crystal; symmetry; case; method; remark; result
Zn₄Cu₅V; P4/mmm; -; DFT (r2SCAN); -; "shear modulus 48.9 GPa; Young's modulus 131 GPa; Poisson ratio 0.34; density 8.34 g/cm³; hydrostatic bulk modulus 136 GPa; universal anisotropy index 5.6"
Rh₆TiZr₅; C2/m; -; DFT (r2SCAN); -; "field gradient Vzz (Ti) 1.09 ×10²¹ V/m²; field gradient's asymmetry (Ti) 0.86; quadrupole coupling size (Ti) 6.52 MHz; highest NQR line (Ti) 1.29 MHz"
Hf₂N; P4₂/mnm; -; DFT (r2SCAN); -; "absorption of a small sphere in water (400 to 700 nm) 18 μm²/μm³; absorption of a small sphere in water (700 to 1350 nm) 7.4 μm²/μm³"
Bi₅Ba₄As₂; P2/m; -; r2SCAN+rVV10; -; "interband ε2 (0.5 eV) 60; interband ε2 (0.75 eV) 32; interband ε2 (1 eV) 20; interband ε2 (1.25 eV) 18; interband ε2 (1.5 eV) 13; interband ε2 (2 eV) 9.4"
BaY2Ag3; P4/mmm; -; DFT (r2SCAN); metallic, and in good metals electrons carry most of the heat; "electronic thermal conductivity by Wiedemann Franz at 300 K 25 W/(m K); bulk over shear modulus 2.57; longitudinal sound speed 3.42 km/s; transverse sound speed 1.73 km/s; mean sound speed 1.94 km/s; Debye temperature 193 K; minimum lattice thermal conductivity 0.43 W/(m K)"
SrZnF4; I41/a; -; DFT (r2SCAN); -; elastic constant (C16) -13.0 GPa
Pu₂NpBa₃O₉; P3̄m1; 237Np Mössbauer spectrum; DFT (r2SCAN); -; isomer shift against NpAl2 (Np) -12 mm/s
NbZr₂Mg; P4/mmm; -; DFT (r2SCAN); -; "quadrupole coupling size (Zr) 17.7 MHz; highest NQR line (Zr) 5.30 MHz; field gradient Vzz (Nb) 7.18 ×10²¹ V/m²; field gradient's asymmetry (Nb) 0.00; quadrupole coupling size (Nb) 55.5 MHz; highest NQR line (Nb) 9.25 MHz"